Calculated properties

Si(110) covered with hydrogen except at the reacting site, band of the bend of SiH bonded to three Si (4 modes per cell) beside the reacting site before the step Ge2H6(g) → GeH3* + GeH3* (at two bonded surface atoms (bare Si and bare Ge)), 1.3 nm² cell; r2SCAN+rVV10 (remark: not checked against measurements); integrated IR absorption intensity per cell, polarised along the surface normal: 2.3 km/mol
4H-SiC, gallium substitutional on silicon next to a vanadium substitutional on silicon, in its lowest form at each charge; r2SCAN (remark: the pair may not be bound; not checked against measurements); lowest principal value of the defect elastic dipole, q = -2, Fermi energy at the valence-band maximum (expansion positive): 13.8 eV; intermediate principal value of the elastic dipole tensor (positive = expansive) for charge state -2, Fermi level at the VBM: 14.2 eV; most positive principal value of the elastic dipole tensor for charge state -2, Fermi level pinned at the VBM (positive for an expansive defect): 17.2 eV
polar orthorhombic (Pca21) Hf0.5Zr0.5O2 with Sn on 6.25% of the cation sites, (001) film at +2% biaxial strain, one quasi-random Hf15Zr15Sn2O64 cell, uniform polarization reversal through the tetragonal structure; r2SCAN+rVV10 (remark: not checked against measurements; the tetragonal structure is no minimum here, so the path may pass by others); total energy change on polarization reversal with the dopant configuration frozen: 2.2 meV per formula unit; Ps = ΔP/2 along the c axis: 42.6 μC cm⁻²
reaction of WOF4 with HBr to form WOBrF3 and HF in the gas phase; ωB97X-D3(BJ); distance between the W and F atoms of the reacting bond in the first reactant: 1.85 angstrom; Mayer bond order of the first reactant's reacting tungsten–fluorine bond: 1.02; Hirshfeld partial charge on the W atom of the first reactant: 1.01 e; length of the reacting H–Br bond in the second reactant: 1.42 angstrom; BO_Mayer(H–Br) of the reacting bond in reactant 2: 0.99
Ag at an W site in a-W50Si20N30, mean over sites; RPBE on r2SCAN geometries (remark: not checked against measurements; a learned potential made the glass; only 1 site gave a value; sites were chosen for an easy hop of the host's atom); impurity–vacancy binding energy with a neighboring V_W (positive values mean attraction): 0.50 eV; relative activation energy for vacancy hopping vs W (barrier difference less binding): -2.16 eV
amorphous SiO2 surface with an F coverage of 4.1 nm⁻², etch step (*O)SiF3 + F(g) → *O• + SiF4(g) (F• breaking the last Si-O back bond, from the Si side; once the site has reacted with 1 HF), at a site where one Si atom starts bonded to F at 1.56, F at 1.56, F at 1.57, O at 1.60 Å, 1.45 nm² cell; HSE06-D3(BJ)//r2SCAN+rVV10 with a ωB97M-V cluster correction (remark: r2SCAN+rVV10 missed its lab check on barriers; one patch of a glass that a learned potential made; one site of one small amorphous model; semilocal DFT tends to lower or remove radicals' barriers; the surface is metastable, as it has a lower form); intrinsic activation energy (relative to the adsorbed reactant): 0.04 eV; relative energy of the transition state, with the separated reactants as zero: 0.03 eV; reverse activation energy from the adsorbed products: 0.85 eV; overall activation barrier including product desorption (maximum energy increase from any state to a subsequent one): 0.29 eV
penetration of atomic boron into the aluminum-terminated (100) surface of RuAl, 1.4 B atoms/nm², from its most stable site up to 2.15 Å deep to that 2.15 to 4.3 Å deep; rev-vdW-DF2 (remark: not checked against measurements; metastable, as a structure with a displaced host atom lies lower; a lower minimum on the outer side makes the barrier from there higher; not the effective barrier, as the route passes a lower minimum that would trap the atom); saddle-point energy relative to the initial site, ZPE not included: 0.62 eV
Si0.5Ge0.5(100), with OH on each dimer's Si and H on its Ge, on alternate sides of the row, loss peak (mostly the Ge-H stretch of GeH bonded to three Si) in the infrared difference spectrum (after less before, reacting groups only, field normal to the surface, 20 cm-1 line width) of the step O-H* + MoO2Cl2 → O-MoO2Cl* + HCl, 1.2 nm² cell; r2SCAN+rVV10 (remark: one random arrangement of the alloy; the product may have lower forms); harmonic frequency ω: 2039 cm^-1